Task: estimate the GGA-PBEsol result for Sr2CuZn [R3m].
Answer: resistivity at 300 K 15.1 μΩ cm

Q: What does r²SCAN give for BaPdZn2 [R-3m]?
A: The resistivity at 300 K is 31.4 μΩ cm.

Task: estimate the r²SCAN result for Al8CuTiW2 [P312] (remark: doubtful).
Answer: resistivity at 300 K 131.7 μΩ cm

Task: estimate the r²SCAN result for CaLi2In [Fm-3m].
Answer: resistivity at 300 K 32.7 μΩ cm

Q: What does r²SCAN give for PtW [Pmma]?
A: The resistivity at 300 K is 16.2 μΩ cm.

Q: What does r²SCAN give for InMg2Y3 [P4/mmm] (on the lattice of Y3Ag2In)?
A: The resistivity at 300 K is 49.7 μΩ cm.

Q: What does GGA-PBEsol give for BaZn2 [P6/mmm]?
A: The resistivity at 300 K is 32.9 μΩ cm.

Task: estimate the r²SCAN result for PtRhVW [Pmmm].
Answer: resistivity at 300 K 10.4 μΩ cm

Task: estimate the r²SCAN result for Al3CoRu2 [P-3m1].
Answer: resistivity at 300 K 8.5 μΩ cm

Q: What does GGA-PBEsol give for IrPd7 [Fm-3m]?
A: The resistivity at 300 K is 14.6 μΩ cm.

Q: What does r²SCAN give for NbW3 [P4/mmm]?
A: The resistivity at 300 K is 4.1 μΩ cm.

Task: estimate the r²SCAN result for C5Ta2W3 [Amm2].
Answer: resistivity at 300 K 32.2 μΩ cm